Relaxed structures from a DFT study of Cu on Ga's site at the threading screw (c-type) dislocation in GaN (P63mc)

They can include metastable forms and reference structures, such as a clean host or a free molecule. Learned potentials proposed many of the starting structures, and made any amorphous part.

The defect in the dipole's cell (CuGa335N336), relaxed in r2SCAN:
672
Lattice="17.5781 -19.2567 2.5678 20.6375 19.2567 -2.5087 0 0 10.3674" pbc="T T T"
N 15.376 13.295 -1.37
N 16.965 10.533 -1.33
N 23.31 10.564 -1.309
N 24.889 13.332 -1.295
N 20.136 10.552 -1.241
N 18.538 13.314 -1.177
N 21.714 13.326 -1.158
N 23.282 16.095 -0.989
Ga 13.752 8.692 -0.907
Ga 26.521 8.731 -0.903
N 20.103 16.086 -0.939
Ga 15.345 11.446 -0.785
Ga 15.35 5.945 -0.656
Ga 24.931 5.984 -0.698
Ga 16.944 8.699 -0.678
Ga 23.331 8.726 -0.676
Ga 24.922 11.478 -0.739
Ga 20.139 8.714 -0.6
Ga 18.534 11.458 -0.611
Ga 21.728 11.47 -0.598
Ga 16.928 14.207 -0.553
Ga 18.549 5.959 -0.511
Ga 21.744 5.97 -0.523
Ga 20.12 14.213 -0.453
Ga 23.315 14.223 -0.51
Ga 23.355 3.226 -0.365
Ga 16.963 3.21 -0.329
Ga 20.161 3.219 -0.285
N 4.242 3.237 -0.249
Ga 18.506 16.957 -0.227
Ga 21.694 16.965 -0.221
Ga 12.2 0.461 0.019
Ga 15.393 0.466 -0.01
Ga 18.583 0.468 0.001
Ga 21.767 0.477 0.007
N 32.801 3.214 -0.003
N 7.492 3.226 0.061
N 9.262 0.386 0.235
Ga 2.625 2.287 0.234
Ga 23.401 -2.271 0.384
Ga 5.823 2.284 0.354
Ga 34.445 2.265 0.389
N 28.27 -3.194 0.523
Ga 13.828 -2.281 0.479
N 9.052 5.945 0.507
N 31.233 5.978 0.46
Ga 26.584 -2.248 0.639
N 29.591 3.235 0.617
Ga 31.237 2.278 0.666
N 10.62 8.698 0.705
N 29.655 8.738 0.721
N 29.794 -5.965 0.835
Ga 24.982 -5.025 0.796
N 8.945 -3.141 0.772
N 10.74 3.21 0.81
Ga 32.867 5.026 0.84
N 7.426 -5.92 0.912
Ga 12.244 -5.018 0.903
Ga 10.633 -2.241 0.934
Ga 9.05 2.383 0.873
Ga 7.392 5.028 0.876
N 28.065 5.973 0.9
N 12.224 5.94 0.976
N 13.794 8.693 1.049
Ga 10.649 -7.763 1.133
Ga 26.567 -7.791 1.093
N 26.484 8.736 1.052
Ga 28.149 -5.016 1.218
N 31.391 -3.188 1.186
Ga 8.985 7.773 1.156
N 15.389 11.439 1.17
N 24.895 11.499 1.216
N 5.807 -3.161 1.313
N 26.525 3.157 1.298
Ga 29.708 5.034 1.292
N 15.376 5.917 1.301
N 24.914 5.949 1.257
N 16.966 8.686 1.276
N 23.316 8.72 1.278
N 18.55 11.465 1.343
Ga 9.06 -4.98 1.357
N 13.805 3.135 1.438
Ga 10.584 5.02 1.394
N 18.559 5.931 1.444
N 21.739 5.943 1.432
N 20.141 8.706 1.355
N 21.722 11.481 1.356
N 16.967 14.226 1.402
N 23.301 14.254 1.445
Ga 7.474 -7.766 1.488
Ga 29.738 -7.801 1.465
N 34.507 -3.17 1.542
Ga 12.164 7.781 1.544
Ga 28.113 7.806 1.525
N 20.129 14.238 1.501
Ga 29.752 -2.265 1.6
N 28.326 0.248 1.614
N 16.98 3.163 1.629
N 23.351 3.174 1.592
Ga 31.327 -5.052 1.718
N 7.159 -0.369 1.662
Ga 28.153 2.199 1.733
N 20.166 3.175 1.671
Ga 13.755 10.53 1.661
Ga 26.52 10.568 1.705
N 18.532 16.994 1.727
N 21.701 17.002 1.734
Ga 5.871 -5.028 1.779
N 4.155 -0.389 1.806
Ga 26.545 5.038 1.781
Ga 15.349 7.778 1.845
Ga 24.934 7.804 1.831
Ga 7.391 -2.251 1.886
N 1.01 -0.408 1.857
N 32.863 -0.384 1.889
N 36.05 -0.41 1.93
N 15.42 0.393 1.946
N 25.005 0.391 1.937
Ga 13.755 5.024 1.87
Ga 16.949 10.524 1.902
Ga 23.332 10.558 1.92
Ga 15.364 13.251 1.864
Ga 24.923 13.32 1.932
N 29.613 -0.338 2.047
N 12.253 0.289 1.975
N 18.599 0.416 1.957
N 21.792 0.418 1.965
Ga 18.548 7.787 1.997
Ga 21.742 7.8 1.993
Ga 20.138 10.545 1.989
Ga 12.233 2.218 2.054
Ga 16.956 5.038 2.096
Ga 23.35 5.05 2.064
Ga 18.536 13.287 2.052
Ga 21.727 13.302 2.07
Ga 4.241 -2.279 2.187
Ga 32.894 -2.302 2.19
Ga 24.961 2.294 2.244
N 2.613 2.351 2.19
Ga 20.154 5.047 2.155
Ga 23.313 16.058 2.237
N 15.386 -16.032 2.306
N 18.601 -16.026 2.252
N 17.021 -2.337 2.276
N 20.215 -2.329 2.26
N 23.42 -2.332 2.343
Ga 8.803 0.342 2.31
Ga 15.388 2.286 2.316
N 34.435 2.34 2.347
N 5.801 2.379 2.304
Ga 20.116 16.043 2.289
N 13.839 -2.36 2.431
Ga 18.575 2.297 2.392
Ga 21.768 2.303 2.383
N 16.998 -13.291 2.501
N 20.209 -13.287 2.512
N 18.616 -5.071 2.484
N 21.814 -5.067 2.537
N 13.789 -13.289 2.647
N 18.607 -10.55 2.605
N 17.011 -7.812 2.628
N 20.213 -7.809 2.618
N 15.421 -5.078 2.581
N 26.653 -2.375 2.62
Ga 2.592 0.461 2.591
Ga 5.711 0.473 2.584
N 31.227 2.411 2.642
N 23.423 -13.294 2.694
N 15.403 -10.551 2.68
N 21.814 -10.55 2.687
Ga 17.014 -0.453 2.697
Ga 20.196 -0.447 2.697
Ga 23.394 -0.439 2.721
Ga 26.626 -0.449 2.715
Ga 34.469 0.441 2.699
Ga 31.357 0.533 2.706
Ga 37.643 0.453 2.671
Ga 17.005 -16.974 2.805
N 13.813 -7.811 2.79
N 23.413 -7.807 2.762
N 25.01 -5.063 2.751
Ga 13.85 -0.459 2.751
N 8.963 2.269 2.829
N 7.421 5.058 2.829
N 32.845 5.079 2.795
N 25.016 -10.557 2.923
N 12.202 -10.53 2.901
N 12.232 -5.088 2.856
N 10.678 -2.42 2.894
N 26.602 -7.808 3.049
Ga 18.621 -3.201 2.976
Ga 21.809 -3.192 3.015
Ga 4.198 3.211 2.978
Ga 15.413 -14.227 3.123
Ga 18.603 -14.223 3.06
Ga 21.79 -14.223 3.149
N 10.608 -7.766 3.09
Ga 15.447 -3.208 3.064
Ga 10.718 -0.534 3.105
N 9.031 7.764 3.115
Ga 17.014 -11.471 3.235
Ga 20.2 -11.468 3.241
Ga 17.029 -5.96 3.202
Ga 20.21 -5.953 3.183
N 28.199 -5.08 3.176
Ga 25.002 -3.178 3.198
Ga 32.869 3.203 3.223
Ga 15.43 -8.718 3.338
Ga 18.613 -8.713 3.256
Ga 21.796 -8.711 3.327
Ga 23.39 -5.949 3.318
N 9.007 -4.988 3.318
Ga 7.376 3.177 3.273
N 29.632 5.037 3.251
Ga 13.826 -11.467 3.381
Ga 23.383 -11.472 3.406
N 7.43 -7.75 3.446
N 29.786 -7.806 3.422
Ga 13.854 -5.97 3.379
Ga 12.303 -3.238 3.361
N 10.628 4.969 3.356
Ga 24.973 -8.718 3.547
N 29.917 -2.521 3.529
N 12.205 7.751 3.502
N 28.067 7.799 3.482
Ga 12.239 -8.699 3.563
Ga 26.551 -5.963 3.624
N 13.787 10.529 3.617
Ga 10.65 -11.458 3.668
Ga 10.653 -5.929 3.72
N 31.412 -5.092 3.67
N 5.839 -4.978 3.738
Ga 28.171 -3.252 3.742
N 27.962 2.209 3.727
N 26.467 5.033 3.736
Ga 8.979 5.922 3.731
Ga 31.285 5.949 3.684
N 26.484 10.568 3.661
N 7.423 -2.171 3.845
Ga 29.613 3.203 3.83
N 13.799 4.985 3.828
N 15.377 7.764 3.8
N 24.897 7.8 3.786
N 15.361 13.312 3.818
Ga 9.061 -8.69 3.89
Ga 28.148 -8.721 3.883
N 21.725 7.794 3.946
Ga 10.572 8.695 3.932
Ga 29.7 8.723 3.948
N 16.959 10.54 3.856
N 20.133 10.555 3.943
N 23.309 10.563 3.875
N 24.888 13.332 3.888
Ga 9.076 -3.162 3.976
N 12.244 2.177 3.999
Ga 10.567 3.136 4.002
N 23.309 5.034 4.018
N 18.552 7.781 3.95
N 18.532 13.319 4.008
N 21.711 13.327 4.026
Ga 29.743 -5.979 4.06
Ga 7.474 -5.927 4.139
N 32.961 -2.272 4.141
N 4.246 -2.232 4.143
Ga 29.728 -0.725 4.122
N 16.97 5.011 4.051
N 20.144 5.026 4.108
Ga 28.105 5.972 4.132
N 24.872 2.266 4.197
Ga 12.156 5.929 4.203
N 20.098 16.088 4.246
N 23.28 16.096 4.195
N 15.388 2.247 4.27
N 18.564 2.264 4.346
N 21.733 2.272 4.337
Ga 13.75 8.697 4.276
Ga 26.52 8.729 4.28
Ga 15.338 11.456 4.4
Ga 24.921 11.478 4.445
Ga 31.371 -3.316 4.456
Ga 5.889 -3.174 4.537
N 2.634 0.5 4.544
N 5.842 0.534 4.517
Ga 26.508 3.235 4.507
Ga 15.348 5.948 4.528
Ga 24.927 5.98 4.483
Ga 16.941 8.703 4.506
Ga 23.33 8.725 4.507
N 37.659 0.49 4.627
Ga 20.136 8.717 4.584
Ga 18.531 11.462 4.573
Ga 21.727 11.471 4.586
Ga 16.92 14.214 4.631
N 13.779 -0.507 4.707
N 16.983 -0.49 4.652
N 20.165 -0.484 4.652
N 23.321 -0.485 4.675
N 26.405 -0.493 4.687
N 31.294 0.413 4.677
N 34.479 0.479 4.655
Ga 13.747 3.198 4.661
Ga 18.546 5.962 4.672
Ga 21.739 5.974 4.661
Ga 20.117 14.215 4.732
Ga 23.313 14.223 4.674
N 16.998 -16.918 4.761
Ga 34.51 -3.23 4.768
Ga 23.335 3.236 4.819
N 18.604 -3.227 4.932
Ga 7.503 -0.403 4.901
Ga 28.005 0.5 4.895
N 4.244 3.238 4.935
Ga 16.959 3.211 4.855
Ga 20.152 3.222 4.898
N 18.6 -14.176 5.014
N 15.396 -3.23 5.021
N 21.808 -3.226 4.972
Ga 4.25 -0.449 5.04
Ga 18.498 16.959 4.958
Ga 21.691 16.966 4.964
N 15.401 -14.181 5.078
N 21.799 -14.168 5.103
N 20.214 -5.966 5.138
Ga 1.046 -0.461 5.086
Ga 32.879 -0.501 5.107
N 10.464 -0.405 5.087
N 17.004 -11.443 5.188
N 20.207 -11.44 5.194
N 18.61 -8.704 5.209
N 17.007 -5.966 5.156
N 25.015 -3.224 5.158
Ga 36.073 -0.474 5.159
Ga 12.199 0.461 5.203
Ga 15.389 0.467 5.174
Ga 18.575 0.469 5.185
Ga 21.747 0.48 5.19
Ga 24.891 0.505 5.157
N 7.493 3.227 5.245
N 32.811 3.216 5.181
N 13.803 -11.441 5.335
N 15.405 -8.703 5.292
N 21.815 -8.707 5.281
N 13.797 -5.959 5.336
N 23.42 -5.968 5.275
N 12.168 -3.203 5.324
N 23.41 -11.452 5.361
N 9.262 0.387 5.418
Ga 2.628 2.287 5.417
Ga 15.41 -16.059 5.532
Ga 18.596 -16.051 5.48
N 12.198 -8.696 5.519
N 25.016 -8.721 5.503
Ga 17.012 -2.283 5.505
Ga 20.199 -2.279 5.488
Ga 5.825 2.285 5.538
N 10.607 -11.457 5.625
N 26.618 -5.961 5.583
Ga 23.383 -2.266 5.569
Ga 34.454 2.263 5.569
N 31.234 5.974 5.64
Ga 17.008 -13.302 5.73
Ga 20.192 -13.297 5.74
N 10.589 -5.93 5.68
Ga 18.613 -5.034 5.714
N 28.24 -3.169 5.702
Ga 13.827 -2.282 5.663
N 9.052 5.947 5.69
Ga 18.606 -10.545 5.835
N 9.018 -8.694 5.847
N 28.196 -8.73 5.841
Ga 20.205 -7.788 5.848
Ga 15.428 -5.036 5.811
Ga 21.799 -5.03 5.766
Ga 26.55 -2.23 5.807
Ga 31.253 2.248 5.812
N 29.583 3.216 5.783
Ga 13.828 -13.299 5.873
Ga 23.375 -13.305 5.921
Ga 15.422 -10.545 5.909
Ga 21.792 -10.545 5.916
Ga 17.019 -7.79 5.858
N 10.62 8.702 5.889
N 29.655 8.736 5.904
Ga 13.833 -7.787 6.02
Ga 23.39 -7.789 5.991
N 29.782 -5.954 6.017
Ga 24.976 -5.018 5.98
N 8.945 -3.142 5.956
N 10.74 3.211 5.994
Ga 32.87 5.024 6.023
Ga 12.237 -10.54 6.127
N 7.425 -5.921 6.096
Ga 12.243 -5.02 6.087
Ga 10.632 -2.242 6.118
Ga 9.05 2.383 6.057
Ga 7.393 5.029 6.059
N 28.063 5.97 6.086
Ga 24.978 -10.557 6.151
N 12.223 5.943 6.16
N 13.793 8.698 6.232
N 26.483 8.736 6.236
Ga 10.648 -7.766 6.316
Ga 26.565 -7.787 6.277
Ga 8.986 7.775 6.34
Ga 28.14 -4.999 6.393
N 31.326 -3.139 6.401
N 24.901 5.962 6.438
N 15.381 11.455 6.353
N 24.894 11.5 6.4
Ga 9.059 -4.981 6.541
N 5.806 -3.161 6.497
N 26.477 3.188 6.46
Ga 29.715 5.032 6.465
N 15.375 5.92 6.485
N 16.962 8.692 6.46
N 20.138 8.709 6.538
N 23.312 8.725 6.461
N 18.546 11.471 6.527
N 21.719 11.484 6.54
Ga 29.734 -7.792 6.647
N 13.804 3.136 6.622
Ga 10.584 5.021 6.578
N 18.555 5.934 6.627
N 21.734 5.947 6.616
N 16.958 14.237 6.585
N 23.299 14.255 6.629
Ga 7.474 -7.767 6.672
N 34.492 -3.162 6.726
Ga 12.164 7.784 6.728
Ga 28.113 7.806 6.709
N 20.125 14.241 6.685
Ga 29.677 -2.173 6.782
N 7.158 -0.369 6.846
N 16.978 3.164 6.812
N 23.338 3.18 6.778
Ga 13.753 10.535 6.845
Ga 31.304 -5.03 6.9
N 28.182 0.396 6.868
N 20.16 3.177 6.855
Ga 26.519 10.569 6.888
N 18.522 16.998 6.911
N 21.697 17.003 6.918
Ga 5.87 -5.029 6.963
N 1.009 -0.408 7.042
N 4.155 -0.39 6.991
Ga 28.124 2.343 6.954
Ga 26.527 5.057 6.963
Ga 15.348 7.781 7.028
Ga 24.93 7.812 7.015
Ga 15.35 13.271 7.045
Ga 7.391 -2.251 7.07
N 32.847 -0.367 7.083
N 36.046 -0.409 7.118
N 15.418 0.394 7.13
N 18.596 0.417 7.141
N 21.782 0.421 7.148
N 24.982 0.406 7.128
Ga 13.755 5.025 7.054
Ga 16.944 10.532 7.084
Ga 23.329 10.561 7.104
Ga 24.922 13.321 7.116
N 12.252 0.29 7.159
Ga 12.233 2.218 7.238
Ga 23.344 5.056 7.249
Ga 18.545 7.791 7.18
Ga 21.739 7.803 7.177
Ga 20.135 10.548 7.173
Ga 18.529 13.292 7.235
N 29.42 -0.243 7.328
Ga 16.955 5.04 7.28
Ga 20.151 5.049 7.339
Ga 21.724 13.305 7.254
N 18.605 -16.024 7.436
Ga 4.24 -2.279 7.371
N 20.213 -2.328 7.444
Ga 32.877 -2.285 7.369
Ga 24.95 2.31 7.434
N 2.614 2.35 7.374
Ga 23.31 16.06 7.421
N 15.392 -16.03 7.489
N 17.02 -2.337 7.46
N 23.415 -2.326 7.528
Ga 8.802 0.342 7.493
Ga 15.387 2.287 7.5
N 34.444 2.344 7.529
N 5.801 2.379 7.488
Ga 20.11 16.046 7.473
N 13.838 -2.36 7.615
Ga 18.572 2.298 7.576
Ga 21.761 2.305 7.567
N 16.999 -13.29 7.684
N 20.21 -13.286 7.695
N 18.616 -5.071 7.668
N 21.814 -5.065 7.721
N 13.79 -13.289 7.83
N 18.608 -10.549 7.789
N 17.011 -7.812 7.812
N 20.214 -7.808 7.802
N 15.42 -5.078 7.765
N 26.642 -2.338 7.778
Ga 2.591 0.461 7.775
Ga 5.711 0.473 7.768
N 31.246 2.425 7.807
N 23.424 -13.292 7.878
N 15.403 -10.55 7.863
N 21.815 -10.548 7.871
N 23.415 -7.803 7.946
N 25.011 -5.051 7.935
Ga 13.849 -0.458 7.935
Ga 17.012 -0.453 7.881
Ga 20.192 -0.446 7.883
Ga 23.383 -0.433 7.909
Ga 34.461 0.447 7.886
Ga 37.64 0.453 7.856
Ga 31.33 0.553 7.882
Ga 17.01 -16.974 7.988
N 13.813 -7.812 7.973
N 12.231 -5.088 8.039
Ga 26.58 -0.415 7.964
N 8.963 2.269 8.013
N 7.421 5.057 8.013
N 32.853 5.086 7.979
N 25.017 -10.553 8.107
N 12.201 -10.532 8.083
N 10.678 -2.42 8.079
Ga 18.604 -14.222 8.243
N 26.603 -7.799 8.233
Ga 15.447 -3.208 8.248
Ga 18.62 -3.201 8.16
Ga 21.808 -3.191 8.2
Ga 4.199 3.211 8.161
Ga 15.415 -14.226 8.306
Ga 21.791 -14.222 8.333
N 10.608 -7.767 8.274
Ga 10.717 -0.534 8.289
N 9.032 7.763 8.298
Ga 17.015 -11.471 8.418
Ga 20.201 -11.467 8.424
Ga 18.614 -8.713 8.44
Ga 17.029 -5.96 8.385
Ga 20.21 -5.952 8.367
N 28.201 -5.053 8.353
Ga 25.005 -3.163 8.384
Ga 32.881 3.208 8.4
N 29.659 5.073 8.423
Ga 15.43 -8.718 8.521
Ga 21.797 -8.709 8.51
Ga 23.392 -5.944 8.502
N 9.006 -4.988 8.502
Ga 12.302 -3.238 8.544
Ga 7.376 3.177 8.457
N 10.629 4.969 8.54
Ga 13.827 -11.466 8.564
Ga 23.384 -11.47 8.59
N 7.429 -7.75 8.629
N 29.783 -7.795 8.605
Ga 13.854 -5.97 8.563
Ga 12.239 -8.699 8.746
Ga 24.974 -8.714 8.73
N 12.206 7.748 8.686
N 28.07 7.806 8.665
Ga 26.554 -5.953 8.806
N 31.389 -5.053 8.848
N 29.865 -2.371 8.776
N 13.791 10.523 8.801
N 26.485 10.569 8.844
Ga 10.651 -11.459 8.85
Ga 10.653 -5.929 8.904
N 5.838 -4.978 8.922
Ga 28.154 -3.232 8.925
N 28.037 2.355 8.86
N 26.471 5.049 8.919
Ga 8.98 5.921 8.914
Ga 31.301 5.971 8.868
N 7.422 -2.171 9.029
Ga 29.677 3.254 9.028
N 13.8 4.984 9.012
N 15.379 7.761 8.984
N 24.897 7.803 8.97
Ga 9.061 -8.69 9.074
Ga 28.148 -8.717 9.067
N 18.555 7.777 9.134
N 21.728 7.791 9.13
Ga 10.573 8.692 9.116
Ga 29.703 8.729 9.131
Ga 29.738 -5.969 9.247
Ga 9.076 -3.162 9.16
N 12.246 2.177 9.183
Ga 10.568 3.135 9.186
N 16.973 5.01 9.234
N 23.317 5.03 9.203
Ga 7.473 -5.927 9.323
N 32.95 -2.25 9.316
N 4.244 -2.232 9.327
N 20.148 5.023 9.292
Ga 28.115 5.979 9.311
Ga 29.607 -0.573 9.356
N 24.911 2.266 9.389
Ga 12.157 5.927 9.387
N 15.39 2.246 9.454
N 18.571 2.263 9.53
N 21.746 2.27 9.521
Ga 31.349 -3.274 9.623
Ga 5.888 -3.174 9.721
N 2.628 0.5 9.728
N 5.84 0.533 9.701
Ga 26.542 3.256 9.702
N 16.988 -0.489 9.836
N 20.178 -0.482 9.837
N 34.435 0.482 9.84
N 37.644 0.49 9.811
Ga 13.749 3.197 9.845
N 17.001 -16.918 9.945
N 26.473 -0.57 9.907
N 13.782 -0.506 9.891
N 23.351 -0.482 9.863
N 31.189 0.426 9.869
Ga 34.496 -3.219 9.952
Cu 27.859 0.775 9.992
N 18.608 -3.225 10.116
Ga 7.502 -0.403 10.085
N 18.602 -14.176 10.198
N 15.398 -3.229 10.204
N 21.817 -3.224 10.156
Ga 4.247 -0.449 10.223
N 15.405 -14.18 10.261
N 21.799 -14.168 10.286
N 17.009 -5.965 10.34
N 20.216 -5.964 10.322
N 25.033 -3.234 10.346
Ga 1.037 -0.46 10.269
Ga 32.826 -0.5 10.292
Ga 36.049 -0.47 10.34
N 10.464 -0.404 10.27
Ga 24.954 0.478 10.341
N 17.006 -11.442 10.372
N 20.208 -11.44 10.378
N 18.611 -8.703 10.393
N 23.411 -11.452 10.544
N 13.806 -11.437 10.519
N 15.406 -8.701 10.475
N 21.816 -8.708 10.464
N 13.798 -5.957 10.519
N 23.423 -5.97 10.458
N 12.169 -3.201 10.508
Ga 15.415 -16.058 10.716
Ga 18.597 -16.051 10.664
N 12.201 -8.691 10.702
N 25.017 -8.723 10.687
Ga 17.015 -2.283 10.689
Ga 20.206 -2.279 10.671
N 10.615 -11.442 10.806
N 26.625 -5.966 10.765
Ga 17.011 -13.301 10.913
Ga 20.193 -13.297 10.924
N 10.59 -5.928 10.863
Ga 18.615 -5.033 10.897
Ga 21.803 -5.03 10.95
Ga 18.608 -10.544 11.019
N 9.019 -8.69 11.03
N 28.199 -8.734 11.024
Ga 17.02 -7.789 11.042
Ga 20.206 -7.788 11.032
Ga 15.429 -5.034 10.995
Ga 13.835 -13.295 11.057
Ga 23.376 -13.305 11.104
Ga 15.425 -10.543 11.093
Ga 21.793 -10.545 11.1
Ga 13.835 -7.784 11.204
Ga 23.39 -7.79 11.174
Ga 24.978 -10.558 11.334
Ga 12.243 -10.532 11.311
